Computed values

an excess Ag atom in non-crystalline ZrSiO4 (charge +2, Fermi level at the gap centre, ⟨lowest-energy site⟩ averaged over the simulation cells) was studied in r²SCAN (remark: not checked against measurements; a learned potential made the glass), where its solution energy relative to bulk Ag equals 2.48 eV and its solution energy referenced to the isolated Ag atom equals -0.39 eV.